First-principles data

gas-phase reaction MoF6 + H2O → MoF5(OH) + HF / ωB97M-V//PBE0-D3(BJ) (remark: not checked against measurements; the barrier from the reactants' complex may be much higher) / enthalpy of activation at 298 K (one step, relative to separated reactants) 60.5 kJ mol⁻¹ / apparent Gibbs free energy barrier of the single step at 298 K and 1 bar, relative to infinitely separated reactants 104 kJ mol⁻¹ / apparent Gibbs free energy barrier of the single step at 500 K and 1 bar, relative to infinitely separated reactants 134 kJ mol⁻¹ / apparent Gibbs free energy barrier of the single step at 700 K and 1 bar, relative to infinitely separated reactants 164 kJ mol⁻¹
gas-phase reaction MoOF3 + H2 → Mo(O)HF2 + HF / CCSD(T)//PBE0-D3(BJ) (remark: not checked against measurements) / enthalpy of activation at 298 K (one step, relative to separated reactants) 91.3 kJ mol⁻¹
the gas-phase addition WOCl4 + SiH4 → W(SiH3)(OH)Cl4 / PW6B95-D3(BJ)//ωB97X-D3(BJ) (remark: not checked against measurements) / H(TS) − H(separated reactants) at 298 K on the singlet (S = 0) surface 192.5 kJ mol⁻¹
gas-phase reaction Bi(NMe2)3 → BiH(NMe2)2 + MeN=CH2 / PBE0-D3(BJ) (remark: not checked against measurements) / HTS − H_reactants at 298 K, single step 189.1 kJ mol⁻¹ / ΔS‡ (298 K, 1 bar), one step 3 J/(mol K)